Calculated properties

crystal & space group & system & functional & remark & total spin moment per cell [μB] & maximum local spin moment [μB] \\
\hline
LaAlTa2O8 & Cm & F substituting for O (site 4 of 8), 12.5% F & PBEsol & doubtful & 0.333 & 0.092 \\
KTeOF$_{3}$ & P2$_{1}$ & antimony atom occupying a tellurium lattice site (SbTe), 1 out of 4 & r²SCAN & - & 1 & 0.202 \\
Ta$_{2}$Co$_{6}$B & Fm-3m & carbon atom occupying a boron lattice site (CB), 1 out of 4 & HISS & - & 13.26 & 1.125 \\
rock-salt lead(II) selenide & Fm-3m & tantalum atom occupying a lead lattice site (TaPb), 1 out of 16 & vdW-DF-cx & doubtful: the moment doesn't fit the electron count, so bands are partly filled on this k-mesh & 1.279 & 0.859 \\
delafossite YCuO2 & R-3m & P substituting for O, 1 in 26 & DD-RSH-CAM & - & 1 & 0.315 \\
Cd$_{2}$ZnS$_{2}$Te & Cm & neutral zinc vacancy defect (VZn), cell size N$_{atoms}$ = 36 & PBEsol & doubtful & 0.195 & 0.028 \\
MgCdZn2O4 & P2/m & Ag substituting for Cd, 1 in 4 & r²SCAN & doubtful & 0.500 & 0.157 \\
Sr$_{2}$Mn$_{2}$OSe$_{2}$F$_{2}$ & I4/mmm & phosphorus atom occupying a selenium lattice site (PSe), 1 out of 8 & PBEsol & doubtful & 0.033 & 3.694 \\
chalcopyrite zinc tin arsenide & I-42d & vanadium atom occupying a tin lattice site, 1 out of 8 & PBEsol & - & 1 & 1.155 \\
MgPdCuO4 & Imma & neutral Mg-on-Pd antisite, 28-atom cell & r2SCAN+D3(BJ)-ATM & - & 6 & 0.862 \\
CaMgSc$_{4}$O$_{8}$ & R3m & titanium atom occupying a scandium lattice site (TiSc) (4-fold site), 1 out of 16 & DD-r2SCANH & - & 1 & 0.878 \\
zinc-blende ZnSe & F-43m & nickel atom occupying a zinc lattice site (NiZn), 12.5% Ni substitution & LDA & doubtful: the moment doesn't fit the electron count, so bands are partly filled on this k-mesh & 1.879 & 1.130 \\